We ran r²SCAN on a Zn atom (with a share of the trapped electrons; neighbours O at 2.00, 2.04 and 2.07 Å; nearest metal Zn at 2.82 Å; 1.68 Å from the defect) at an O vacancy (charge 0; the missing O was bonded to 4 Zn; nearest metals Zn at 1.7 Å, Zn at 1.8 Å, Zn at 1.9 Å, Zn at 2.1 Å and Zn at 3.2 Å) in amorphous In-Zn oxide (In:Zn = 1:5) (remark: such values missed their lab check; a learned potential made the glass; it may ionize in a larger cell; the sign means little, as η is near 1) and found that its ⁶⁷Zn quadrupole coupling constant (C_Q) is 18.3 MHz and its EFG asymmetry parameter η is 0.94. When a Zn atom (bonded to 4 O; 3.99 Å from the defect) at an O vacancy with one H 3.5 Å away (charge -1; as H on metal; the missing O was bonded to 1 In and 3 Zn; the metals nearest to the vacant site are Zn at 1.5 Å, Zn at 2.0 Å, Zn at 2.1 Å, In at 2.1 Å and In at 3.5 Å) in a-In-Zn-O (cation ratio In:Zn = 1:3) is calculated with r²SCAN (remark: such values missed their lab check; a learned potential made the glass; it may ionize in a larger cell; metals trap two of the electrons, and in HSE06 such forms are almost never as stable as charge +1; the sign means little, as η is near 1), the ⁶⁷Zn quadrupole coupling constant (C_Q) is 12.1 MHz and the EFG asymmetry parameter η is 0.98.